Computed values

We ran harmonic transition-state theory on rev-vdW-DF2 on the reaction of adsorbed MoCl with adsorbed H to give adsorbed Mo and adsorbed HCl on the Si-terminated (112) surface of tetragonal MoSi2 (remark: this method missed its lab check on barriers; no saddle was found on the path) and found that its 200 °C forward rate constant per site at unit coverages, log10(k/s⁻¹) is -11.2, its 300 °C forward rate constant per site at unit coverages, log10(k/s⁻¹) is -6.7, its 400 °C forward rate constant per site at unit coverages, log10(k/s⁻¹) is -3.5 and its log₁₀(k_−1/s⁻¹), reverse step, per site with θ = 1 for each reacting adsorbate, T = 300 °C is 13.1.

When one H2O molecule in a-SiO2 (at rest in the lowest-energy site of one cell, centered 2.69 Å from the nearest atom of the pristine glass, shortest contact H–O 2.06 Å) is calculated with r2SCAN+rVV10 (remark: a learned potential made the glass), the maximum guest harmonic frequency in the frozen-host approximation is 3850 cm⁻¹, the 2nd largest harmonic wavenumber of the guest species with the host immobilized is 3740 cm⁻¹, the harmonic vibrational frequency of the guest's 3rd highest mode with the glass atoms frozen is 1600 cm⁻¹, the 4th highest harmonic frequency from the guest-only partial Hessian is 340 cm⁻¹, the 5th highest harmonic frequency from the guest-only partial Hessian is 330 cm⁻¹ and the 6th highest harmonic frequency from the guest-only partial Hessian is 270 cm⁻¹.

We ran r2SCAN on an O atom (bonded to 1 In, 1 Ga and 2 Zn; to 1 In, 1 Ga and 1 Zn without the defect; 3.09 Å from the defect) at interstitial H (charge -1; as H on metal; nearest metals Ga at 1.6 Å, In at 2.6 Å, Zn at 2.7 Å, In at 3.4 Å and Ga at 3.6 Å) in InGaZnO4 in a low-density amorphous state at 4.75 g/cm³ (remark: not checked against measurements; a learned potential made the glass; usually not the lowest form at this charge; without the cell's charged background, about 0.2 eV higher per unit of positive charge; with the core hole its sign may differ) and found that its O 1s binding energy shift in the initial-state approximation, relative to the O mean in the pristine film is -0.17 eV and its initial-state O 1s core-level shift (CLS) from the same atom's binding energy in the pristine structure is -0.08 eV.

We ran harmonic transition-state theory on optB88-vdW//rev-vdW-DF2 on CH3CH* -> CH2CH* + H* on δ-Ni2Si(100) with Ni termination, in the b < a < c setting (remark: the same calculation in rev-vdW-DF2 missed its lab check on barriers) and found that its decadic logarithm of the forward rate coefficient in s⁻¹ at 200 °C is 9.1, its decadic logarithm of the forward rate coefficient in s⁻¹ at 300 °C is 9.7, its decadic logarithm of the forward rate coefficient in s⁻¹ at 400 °C is 10.1 and its log₁₀(k_−1/s⁻¹), reverse step, per site with θ = 1 for each reacting adsorbate, T = 300 °C is 9.5.

When the gas-phase ion-pair formation e⁻ + Mo(O)MeCl → MoOCl⁺ + CH3⁻ + e⁻ is calculated with PBE0-D3(BJ)//ωB97X-D3(BJ) (remark: not checked against measurements), the thermochemical threshold at 0 K is 11.17 eV.

When silicon at an interstitial site in cristobalite-like germanium(IV) selenide (I-42d, no. 122) is calculated with HSE06 (remark: a lower state may be missing; a charge may not be stable; this method missed its lab check on levels), the zero-phonon line for electron capture in charge state +1 is 1.36 eV, the Franck–Condon relaxation energy on electron trapping by the +1 charge state is 0.45 eV, the average phonon energy ⟨ħω⟩ for electron trapping at a defect of charge +1 is 18 meV, the classical barrier height Eb for radiationless electron capture at defect charge +1 is 0.47 eV, the PL peak position for radiative electron capture by the +1 charge state is 0.92 eV and the free-to-bound emission linewidth at 300 K (electron capture in charge state +1) is 0.36 eV.

We ran DD-PBE0 on HSE06 geometries on interstitial O in alpha-Al2O3 (R-3c) (charge +1, spin 1/2, about C1 symmetry, nucleus: O with 4 Al at 1.87 to 2.03 Å, 3.47 Å from the atom with the most spin) and found that its ¹⁷O Fermi contact term is -6.29 MHz, its anisotropic ¹⁷O hyperfine coupling constant b (A∥ = a + 2b) is -3.33 MHz, its ¹⁷O quadrupolar coupling constant CQ is 2.28 MHz and its local spin population from Voronoi analysis is 0.017 electrons.

When the gas-phase reaction CH2CHCHCCH2 → CH2CCHCCH + H2 is calculated with CCSD(T)//PBE0-D3(BJ) (remark: the same calculation in ωB97M-V missed its lab check on main-group barriers), the enthalpy barrier at 298 K for one step is 350.0 kJ mol⁻¹.